Computed values

UB2N (space group R-3m) by the learned potential PET-OMATPES -> relative energy ΔE of the lowest-energy competitor found (crystal = 0, both optimised only with a machine-learning force field) 6 meV atom⁻¹
NiRhAl4 (space group R-3m) by the learned potential PET-OMATPES -> relative energy ΔE of the lowest-energy competitor found (crystal = 0, both optimised only with a machine-learning force field) -82 meV atom⁻¹
MnSiF6 (space group R-3) by the learned potential PET-OMATPES -> relative energy ΔE of the lowest-energy competitor found (crystal = 0, both optimised only with a machine-learning force field) 3 meV atom⁻¹
post-perovskite CaPtO3 by the learned potential PET-MAD -> relative energy ΔE of the lowest-energy competitor found (crystal = 0, both optimised only with a machine-learning force field) 94 meV atom⁻¹
LiTiAl2 (space group P4/mmm) by the learned potential PET-MAD -> relative energy ΔE of the lowest-energy competitor found (crystal = 0, both optimised only with a machine-learning force field) 17 meV atom⁻¹
Gd(NH2)F2 (space group P21/m) by the learned potential PET-OMATPES -> relative energy ΔE of the lowest-energy competitor found (crystal = 0, both optimised only with a machine-learning force field) -11 meV atom⁻¹
LiGdN2H2 (space group R-3m) by the learned potential PET-OMATPES -> relative energy ΔE of the lowest-energy competitor found (crystal = 0, both optimised only with a machine-learning force field) -10 meV atom⁻¹
RbNa3SnO3 (space group P21) by the learned potential PET-MAD -> relative energy ΔE of the lowest-energy competitor found (crystal = 0, both optimised only with a machine-learning force field) -9 meV atom⁻¹